Simulation summary

According to GGA-PBEsol, Ba₃Pb₅O₈ (I4mm, No. 107) has a me* of 1.18 m_0.
In experiments on CuAlS2 (I-42d), the electron mass is 0.12 m_e (single crystal, exciton reflectivity analysis). According to v2-sregTM, CuAlS2 (R-3m) has a me* of 0.40 m_0.
At the HLE17 level, cyclohexasulfur (S) (external pressure of 1 GPa) shows a me* of 1.35 m_0.
According to HSE12s, CSe2 (P42/mnm) (remark: doubtful) has a me* of 1.10 m_0.
According to EV93, SiBi₄Te₇ (P3̄m1, No. 164) has a me* of 0.17 m_0.
At the DFT-LDA level, PbGeGa₂F₁₀ (C2, No. 5) shows a me* of 0.62 m_0.
According to HSE, BaTl₂Se₂O₈ (R3̄m, No. 166) has a me* of 0.90 m_0.
At the r2SCAN+D3(BJ) level, AgS₂TaO₇ (Cmcm, No. 63) (remark: doubtful) shows a me* of 2.10 m_0.
According to TPSS, Al2Ti2O7 (C2/c) (at 6 GPa) has a me* of 2.27 m_0.
At the HLE16 level, Rb2SCl4Br2 (I4/mmm) shows a me* of 1.04 m_0.
According to DFT-LDA, Hg2Zn3S5 (R3m) has a me* of 0.07 m_0.
At the GGA-PBEsol level, MgCdZn₄O₆ (P3m1, No. 156) (remark: doubtful: the gap is so narrow that the bands may be inverted) shows a me* of 0.13 m_0.